Simulation summary

triclinic MoNi₃Pt in P1̄ by r²SCAN => calculated band-gap energy (incl. SOC) 0.00 eV
tetragonal Ca₅Ga₂Sn in I4/mcm by r²SCAN => calculated band-gap energy (incl. SOC) 0.00 eV
trigonal Cl₉Mn₂RbTl₃ in P3̄m1 by r2SCAN+U+rVV10 => calculated band-gap energy (incl. SOC) 0.00 eV
Li4Y3UTe8 in R-3m by r2SCAN+rVV10 => calculated band-gap energy (incl. SOC) 0.10 eV